| compound | space group | system | method | remark | result |
|---|---|---|---|---|---|
| an adlayer of PhEt on Ru(10-15) | - | 1.35 nm² cell, PhEt: ethylbenzene | rev-vdW-DF2 | a forced packing, past saturation | work function Φ at 4.4 nm⁻² 3.31 eV; average net Bader charge on each adsorbate at 4.4 nm^-2 -0.33 e |
| unsupported (001) slab of rutile TiO2 (space group P42/mnm) containing 10 cation layers | - | cell: 2×2, cell area: 84 Å², NH3 uptake: 2 per face per cell | r²SCAN+rVV10 | - | E_ads per NH3 on the clean slab (negative if exothermic) -1.314 eV |
| clean C54 TiSi2(001) surface | - | surface Ti atom (bonded to 2 H and 7 Si; level with the adsorbate-free surface's top heavy atom) beside intact adsorbed trisilylamine, adsorption density 0.64 nm⁻² | PBEsol ΔSCF on r²SCAN+rVV10 geometries | its lab check passed, but had no case like this; the thin slab distorts; the surface is metastable, as it has a lower form; its calibration, in a metal, may not carry over; at best metastable, as a reacted form is lower; a bond of the surface opens | Fermi-referenced Ti 2p3/2 XPS binding energy calibrated to a single measured peak 453.92 eV |
| A-type lanthanum oxide | - | Bi on the La site (Bi_La), most favourable atomic arrangement for each defect charge | DFT-r2SCAN | not checked against measurements | relaxation volume for q = +2, E_F at the VBM 5.1 Å³; relaxation volume for q = +2, E_F at the CBM 5.7 Å³; rate of change of the formation energy with equibiaxial tensile strain in (001), charge +2, Fermi level at the top of the valence band 158 meV/%; strain sensitivity of the defect formation energy under [100] uniaxial tensile stress, signed minimum over orientations (q = +2, Fermi level at VBM) 30 meV/%; formation energy change per unit tensile strain under [100] uniaxial stress, highest value over orientations, q = +2, E_F at the valence band maximum 30 meV/% |
| free-standing (011) slab of polar orthorhombic (Pca21) HfO2 with 6 cation layers | - | bare slab, polar direction along c | r²SCAN on r²SCAN+rVV10 geometries | not checked against measurements; it may have no barrier to the lower form; only metastable | vacuum level difference between the polar faces (positive minus negative) -1.31 eV |
| monoclinic (P21/c) ZrO2 with Y on 6.25% of the cation sites and compensating vacancies on 1.56% of the O sites | - | stress-free, one quasi-random Zr30Y2O63 cell | DFT (LDA) | - | mean static dielectric constant at fixed strain 19.0; ε_∞ (mean) 5.18; smallest eigenvalue of the static ε_r tensor at zero strain change 16.0; middle eigenvalue of the static dielectric tensor at fixed strain 19.6; maximum principal value of the clamped static dielectric tensor (constant strain) 21.4 |
| W (110), bare | - | reaction Mo(CO)6 → Mo(CO)5* + CO* at a full inhibitor layer of butyltrihydroxysilane (bound by Si(nBu)(OH)3 → SiC4H11O3* + ½ H2; 5.4 per nm²), less one molecule per cell,, 10 Pa gas pressure, 1.48 nm² cell | transition-state theory on r²SCAN+rVV10 | not checked against measurements; from a constrained structure, not a true saddle; other bonds change too; the inhibitors move aside, over an unknown barrier; the product can fall back, so it assumes a further step that takes 1 s; the reference layer relaxed to a lower form; with estimated vibrations | log10(r_net / s⁻¹) per site at 150 °C, competing reactions neglected -19.0; log10(r_net / s⁻¹) per site at 250 °C, competing reactions neglected -18.3; log10(r_net / s⁻¹) per site at 350 °C, competing reactions neglected -17.9 |
| amorphous In-Zn-O with In:Zn = 1:2 | - | interstitial H (charge 0; as H on metal; nearest metals Zn at 1.8 Å, Zn at 1.8 Å, In at 3.0 Å, In at 3.1 Å and Zn at 3.2 Å) | LAK on r²SCAN geometries | not checked against measurements; a learned potential made the glass; the structure isn't a minimum in HSE06; this form is never the stable one in HSE06 | In, Ga and H hyperfine-induced ESR width (SD of the full spectrum about its centre) 12.6 mT; standard deviation of the full EPR spectrum due to In, Ga and H hyperfine splittings excluding the largest-contributing nucleus 4.8 mT; participation ratio (PR) of the spin density as a fraction of a roughly 160-atom cell 0.072 |
| the gas-phase dissociative electron attachment e⁻ + TaI2 → TaI⁻ + I | - | - | B2GP-PLYP-D3(BJ)//ωB97X-D3(BJ) | not checked against measurements; includes a large, rough spin-orbit shift; a ground state's spin is unsure | 0 K thermochemical threshold energy 2.35 eV |
| adsorbed W(CO)6 on bare Cu(111) | - | coverage 1.14 per nm², reacted: split into WC5O5 (on Cu) and CO (on Cu), 1 W-C bond opened | rev-vdW-DF2 | the same calculation in r2SCAN+rVV10 missed its lab check; other products may be lower | ΔE_ads, reactive, from the gas phase (exothermic < 0) -1.16 eV |
| rhodium aluminide | No. 221 | randomly placed Ru atoms on Rh sites, 2.8 defects per 100 lattice sites, i.e. 6% of the Rh sublattice | r²SCAN on PBEsol geometries | - | approximate Rh share of the projected DOS at the Fermi level 90 %; approximate Al share of the projected DOS at the Fermi level 5 %; approximate Ru share of the projected DOS at the Fermi level 5 % |
| silver | No. 225 | free-standing 1.9 nm thick (111) film, 8 monolayers | DFT-r2SCAN | - | electronic density of states at the Fermi energy, N(E_F) 0.266 states/(eV atom) |
| Ge-substituted Pca2₁ Hf0.5Zr0.5O2, 3.12% of cation sites | - | cell relaxed to zero stress, single Zr16Hf15GeO64 SQS, all units switched together through Pbcm, oxygen penetrating the cation planes | HSE06 on r²SCAN+rVV10 geometries | - | calculated energy band gap (at the transition state) 5.27 eV |
| the aqueous half-reaction [Cu(C3H5NO2S)(H2O)3] + e⁻ ⇌ [Cu(C3H5NO2S)(H2O)]⁻ + 2 H2O | - | ligand, in any protonation state: L-cysteinate | r²SCAN-D4/SMD//B3LYP-D4 with no outer waters and a literature proton hydration energy | the same calculation in ωB97M-V/SMD missed its lab check; the method's mean absolute error on like measurements is 0.26 V | standard potential E° vs. SHE -0.36 V |
| Er-substituted m-phase ZrO2 (P21/c) with an Er cation fraction of 12.5% and a compensating O-vacancy fraction of 3.12% | - | relaxed lattice parameters and positions (zero stress), one Zr28Er4O62 SQS, no configurational averaging | r²SCAN+rVV10 | - | average Bader charge of Er 2.21 e; average Bader charge of Zr 2.67 e; average Bader charge of O -1.35 e |
| gas-phase ion-pair formation e⁻ + nBuSH → CH3CH2CH2CHSH⁺ + H⁻ + e⁻ | - | parent molecule: 1-butanethiol | r²SCAN-D4//ωB97X-D3(BJ) | not checked against measurements | 0 K thermochemical threshold energy 9.82 eV |
| one Ag atom on free-standing intact monolayer h-BN under 6% biaxial tension | - | - | rev-vdW-DF2 on r²SCAN+rVV10 geometries | the same calculation in r2SCAN+rVV10 missed its lab check | E_ads at the most favorable site, referenced to the isolated atom, positive for binding 0.22 eV; transition-state energy for penetration relative to the free atom 6.10 eV |
| S at the coincidence interface of Mo(110) with Ru(0001) | - | one solute atom per 1.05 nm², matched at 15:16 surface cells, rotated by 24.7°, Ru strained by 3% and 0.9% | DFT-PBEsol | the same calculation in r2SCAN missed its lab check; an idealized interface, with no sites tried inside the Ru | Rice-Wang change in cleavage work per impurity atom (negative when embrittling), impurity left on the Mo side of the cleaved interface -2.82 eV |
| Na-Y co-doped wurtzite ZnO with 8.33% Na and 8.33% Y on the cation sites | - | relaxed lattice parameters and positions (zero stress), one Zn40Na4Y4O48 SQS, no configurational averaging | r²SCAN+rVV10 | - | crystal volume per cation-sublattice site 24.66 Å³; unit-cell c/a ratio 1.569; average internal parameter u 0.3898 |
| gas-phase dissociative electron attachment e⁻ + tBuI → tBu + I⁻ | - | parent molecule: tert-butyl iodide | PBE0-D3(BJ)//ωB97X-D3(BJ) | not checked against measurements | 0 K thermochemical threshold energy -0.77 eV |
| MoOCl4 adsorbed on the fluorinated α-Al2O3(0001) surface with a bridging F density of 15.3 nm⁻² | - | associative (non-dissociative) adsorption at 0.73 nm⁻² | ωB97M-V//r²SCAN+rVV10 | not checked against measurements | E_ads (negative for stable adsorption) -0.51 eV |
| polar orthorhombic HfO2 (space group 29) with cation-site Ca at 6.25% and compensating O vacancies on 3.12% of the O sublattice | - | zero stress, single Hf30Ca2O62 SQS, single domain, axis 1 ∥ long axis, axis 3 ∥ P (fluorite reference) | r²SCAN+rVV10 | - | clamped-ion piezoelectric constant e33 0.53 C/m2; ion-relaxation contribution to e33 -1.72 C/m2; clamped-ion elastic constant C33 432 GPa |
| amorphous In-Ga-Zn-O (In:Ga:Zn = 2:3:1) | - | Ga atom (bonded to 5 O; to 4 O without the defect; 2.64 Å from the defect) at interstitial H (charge -1; as a hydroxyl; nearest metals Ga at 2.4 Å, In at 2.6 Å, Ga at 2.6 Å, In at 3.0 Å and Zn at 3.1 Å) | LAK on r²SCAN geometries | such values missed their lab check; a learned potential made the glass; metals trap two of the electrons, and in HSE06 such forms are almost never as stable as charge +1 | ⁷¹Ga QCC (C_Q) 27.4 MHz |
| gaseous Rh(NH2)2 | - | name: diamidorhodium | B2GP-PLYP-D3(BJ)//ωB97X-D3(BJ) | not checked against measurements | vertical first electron affinity 1.22 eV |
| erbium-doped tetragonal HfO2 (space group P42/nmc) with Er on 6.25% of its cation sites and compensating vacancies on 1.56% of its O sites | - | in-plane cell vectors of the polar phase's (001) plane scaled by 0% biaxial strain, own orientation of lowest energy, one special quasi-random Hf30Er2O63 cell | r²SCAN+rVV10 | the tetragonal cell is distorted, and is tetragonal only on average | average Bader charge of Er 2.23 e; average Bader charge of Hf 2.73 e; average Bader charge of O -1.37 e |
| diplatinum silicide | No. 139 | Pt on Si's site paired with one Si vacancy | DFT-r2SCAN | this method missed its lab check on diffusion in compounds | effective formation energy at 300 °C and exact stoichiometry 4.18 eV |
| melt-quenched amorphous InGaZnO4 (quench rate 270 K/ps) | - | In atom (bonded to 6 O; to 5 O without the defect; 3.20 Å from the defect) at an O vacancy holding two H (charge +2; as one H on metal and a hydroxyl; the missing O was bonded to 3 Zn; nearest metals Zn at 1.8 Å, Zn at 2.2 Å, Zn at 2.5 Å, Zn at 3.2 Å and In at 3.7 Å) | DFT-r2SCAN | not checked against measurements; a learned potential made the glass; without the cell's charged background, about 0.2 eV higher per unit of positive charge; with the core hole its sign may differ | initial-state In 1s core-level binding energy shift relative to the In average in the defect-free film 0.10 eV; In 1s binding energy shift without final-state effects, relative to the same atom in the absence of the defect -0.12 eV |
| orthorhombic Pca2₁ ZrO2 | - | coherent (nucleation-free) switching via the tetragonal phase, (001) film, -2% biaxial strain | DFT-r2SCAN | not checked against measurements | polarization switching barrier 45.4 meV per formula unit; spontaneous polarization P_s (half the switched charge along c) 59.1 μC/cm2 |
| molybdenum | - | orientation-averaged, single crystal, diffuse surface scattering (p = 0) | RPBE + a Boltzmann size-effect model | not checked against measurements | 295 K resistivity of a square nanowire, 5 nm × 5 nm cross-section 18.2 μΩ-cm; 295 K resistivity of a square nanowire, 10 nm × 10 nm cross-section 12.0 μΩ-cm; 295 K resistivity of a square nanowire, 20 nm × 20 nm cross-section 8.85 μΩ-cm; 295 K resistivity of a square nanowire, 50 nm × 50 nm cross-section 6.96 μΩ-cm |
| β-silicon nitride | No. 176 | Ga on the Si site (Ga_Si), total magnetization (μB): 1 for q = 0, 0 for q = -1 | DFT-HSE06 | such energies were too low in their lab check | vertical photoluminescence energy for electron capture at charge 0 4.26 eV; vertical optical transition energy for hole ionization at q = 0 1.51 eV |
| interstitial hydrogen in amorphous indium gallium zinc oxide (In:Ga:Zn = 2:1:1) | - | charge state -1, H forms a hydroxyl on an O with three In neighbours (2.15, 2.25, 2.35 Å), nearest other O 2.04 Å from H | DFT-r2SCAN | a learned potential made the glass; this method's wavenumbers just missed their lab check | harmonic O–H bond-stretching wavenumber 3451 cm^-1; oxygen–hydrogen bond length 0.981 angstrom; net atomic charge of H from Bader analysis 0.60 e |
| gas-phase EI fragmentation pathway Hf(NH2)3 + e⁻ → [Hf(NH2)2]⁺ + NH2 + 2e⁻ | - | - | r²SCAN-D4//ωB97X-D3(BJ) | not checked against measurements | 0 K thermochemical threshold energy 10.54 eV |